Task: estimate the r2SCAN+U result for Cu2MoO4 (space group P2/c).
Answer: modulus of rigidity (G) 27 GPa and Young's modulus 73 GPa

Task: estimate the r²SCAN result for TaW2B (space group Pmmn).
Answer: modulus of rigidity (G) 185 GPa and Young's modulus 464 GPa

Q: What does r²SCAN give for Ag2ZnSiO4 (space group P21/c)?
A: The modulus of rigidity (G) is 23 GPa and the Young's modulus is 64 GPa.

Task: estimate the r²SCAN result for Si29C31 (space group Cm).
Answer: modulus of rigidity (G) 205 GPa and Young's modulus 475 GPa

Task: estimate the r2SCAN+rVV10 result for CaPb4Te5 (space group I4/m).
Answer: modulus of rigidity (G) 26 GPa and Young's modulus 65 GPa

Task: estimate the r2SCAN+rVV10 result for KZnP (space group P63/mmc).
Answer: modulus of rigidity (G) 32 GPa and Young's modulus 77 GPa

Task: estimate the r²SCAN result for Sr2AuO3 (space group Immm).
Answer: modulus of rigidity (G) 45 GPa and Young's modulus 117 GPa

Q: What does GGA-PBEsol give for Nb2O3F3 (space group I213)?
A: The modulus of rigidity (G) is 62 GPa and the Young's modulus is 159 GPa.